Calculated properties

crystal & space group & theory & average distance between C and its 10 nearest neighbours [Å] \\
\hline
Cr4BC & Fdd2 & r²SCAN & 2.145 \\